First-principles data

Crystal & Symmetry & Method & Remark & Energy of mixing from GaN and ScN in the F-43m structure [meV/atom] \\
\hline
ScGa5N6 & Cm & hybrid DFT (HSE06) & doubtful: it includes the strain energy of another functional's geometry & 37.72 \\
Sc$_5$GaN$_6$ & Cm, #8 & r²SCAN+D3(BJ)-ATM & doubtful: it includes the strain energy of another functional's geometry & 38.90 \\